RPBE//rev-vdW-DF2 gives CH3* + NH2* formation from CH3NH2* on the (210) plane of HfSi with a terminating Si layer (unit cell edges b < c < a) (remark: not checked against measurements) a reaction energy (each species adsorbed separately) of 0.49 eV.

scalar-relativistic MP2 predicts that a pair of neutral Br and Ba atoms in vacuum (zero of energy at infinitely separated atoms, lowest electronic state obtained) (remark: not checked against measurements) has an interaction energy (1 Å apart) of 249.2 eV, an interaction energy (1.1 Å apart) of 171.6 eV, an interaction energy (1.2 Å apart) of 119.3 eV, an interaction energy (1.3 Å apart) of 83.33 eV, an interaction energy (1.5 Å apart) of 40.57 eV and an interaction energy (1.6 Å apart) of 27.78 eV.

r²SCAN gives monoclinic (P21/c) ZrO2 with Sb on 18.8% of the cation sites and compensating vacancies on 4.69% of the O sites (stress-free, one quasi-random Zr26Sb6O61 cell) (remark: not checked against measurements) an energy relative to the polar Pca21 phase of -7.4 meV per formula unit.

DD-PBE0 on HSE06 geometries predicts that an O–O defect pair (O_i–O_i) in bixbyite diindium trioxide (#206) (charge +1, spin 1/2, about C1 symmetry, nucleus: In with 6 O at 2.13 to 2.24 Å, 4.89 Å from the atom with the most spin) has a quadrupole coupling eQVzz/h of ¹¹⁵In of -82.2 MHz and a net spin on the atom (in its Voronoi cell) of 0.000 electrons.